According to r2SCAN, B substituting for Si at the metastable form of the coincidence interface of Si-terminated NiSi2(111) with O-terminated α-quartz SiO2(0001) (substituting for Si 0.6 Å from the interface plane, towards the SiO2, one solute atom per 0.88 nm², matched at 7:4 surface cells, rotated by 19.1°, SiO2 strained by 2.4% and 2.4%) (remark: not checked against measurements; an idealized interface, with no sites tried inside the SiO2; the partner has distorted; the clean interface may be only metastable) has a segregation energy from a substitutional site in bulk NiSi2 (negative if bound) of -0.22 eV.
According to r2SCAN, Cu substituting for Ni at the coincidence interface of Si-terminated NiSi2(111) with Ti-terminated TiN(111) (solute at the most open of the Ni sites, 0.88 nm² of interface per solute, matching 7:12 surface unit cells, rotated 10.9°, TiN at -2.8% and -2.8% strain) (remark: not checked against measurements; an idealized interface, with no sites tried inside the TiN) has a segregation energy from a substitutional site in bulk NiSi2 (negative if bound) of -0.69 eV.